First-principles data

gaseous Mg(tmeda)(hfac)2, from the crystal with space group C2/c, 2 formula units per primitive cell
functional: rev-vdW-DF2
lowest harmonic vibrational wavenumber: 13 cm-1

gaseous Co(C6H10)(C5H5) (C6H10 has SMILES C=C(C)C(=C)C), from the crystal with space group P21/c, 4 formula units per primitive cell
functional: rev-vdW-DF2
lowest harmonic vibrational wavenumber: 7 cm-1

gaseous AgC10H19N2, the monomer of Ag2(C10H19N2)2 (C10H19N2 has SMILES CC(C)(C)N=C1CCC(C)(C)[N-]1), from the crystal with space group P21/c, 2 formula units per primitive cell
functional: rev-vdW-DF2
lowest harmonic vibrational wavenumber: 44 cm-1